Computed values

AlLa2Y [P4/mmm]
functional: DFT (LDA)
heat of formation: -0.08 eV/atom

AgTlSnCl6 [P312]
functional: DFT-PBEsol
calculated band-gap energy: 1.44 eV

AuCa2 [Cmce], under uniaxial strain of +1% in the [100] direction, other dimensions fixed
functional: BLYP
calculated band-gap energy: 0.00 eV

Ti2Al5Ag [Amm2]
functional: DFT-PBEsol
density of states N(E) averaged over approximately E_F ± 0.4 eV: 0.562 states/eV per atom
arithmetic mean of the Voigt and Reuss shear moduli: 62.79 GPa
isotropic Young's modulus in the Voigt–Reuss–Hill (VRH) scheme: 159.1 GPa
maximum zone-centre vibrational frequency of the computational cell: 355.5 cm-1
max. atomic spin moment m_s: 0.162 μ_B
mixing energy relative to TiAg3 and TiAl3 in the P63/mmc structure: -48.65 meV per atom

CrH6Na3 [R-3]
functional: AK13
magnetization M: 0.30 μB per atom

GePbS6Se2Zr2 [Cm], at 4.5 gigapascals
functional: HSE06+D3(BJ)
calculated direct band gap: 1.165 eV

Al4Hg3InZn4 [I4mm]
functional: DFT-r2SCAN
density ρ: 7.987 g/cc
average nearest-neighbor distance ⟨d_NN⟩: 2.659 angstrom
a: 5.747 angstrom
cell length c: 13.67 angstrom
average nearest-neighbor distance around In (CN = 13): 3.162 angstrom
average nearest-neighbor distance around Hg (CN = 13): 3.165 angstrom

Au2CaInS4 [I-42m]
functional: BEEF-vdW
density of states N(E) averaged over approximately E_F ± 0.2 eV: 0.141 states/eV per atom

AcInO4Sr [I4mm]
functional: SevenNet-0+D3(BJ) (machine-learned potential)
heat of formation: -2.61 eV/atom

Cd5OSe4 [I-4m2]
functional: PET-OMAD-S (machine-learned potential)
remark: without LO-TO splitting
highest Γ-point phonon frequency: 336 cm-1

ordered WSi0.75Ge1.25 [Imm2], at 5 gigapascals
functional: DFT-PBEsol
density of states N(E) averaged over approximately E_F ± 0.4 eV: 0.206 states/eV per atom

Mg2ZrPt3 [P4/mmm]
functional: DFT-PBEsol
Drude plasma frequency for light polarized in the basal plane: 5.178 eV
intraband plasma frequency ω_p (E ∥ c): 5.597 eV
ρ × λ (directional average): 11.68 10⁻¹⁶ Ω m²
ρλ perpendicular to the c-axis: 11.14 10⁻¹⁶ Ω m²
ρ_0 × λ (∥ c): 12.93 10⁻¹⁶ Ω m²
Poisson's ratio ν_H in the Hill approximation: 0.339

ordered Sc0.2Al0.8N [I-4m2], -2.25% [100] uniaxial strain
functional: rVV10
average volume per atom: 11.4 Å3/atom

In3Ga [Pm-3m]
functional: WC
density of states N(E) averaged over approximately E_F ± 0.2 eV: 0.463 states/eV per atom

Ru2ScZr [P4/mmm]
functional: DFT (LDA)
average volume per atom: 16.0 Å3/atom

GaLaPd2 [R-3m]
functional: DFT-HSE06
average volume per atom: 20.8 Å3/atom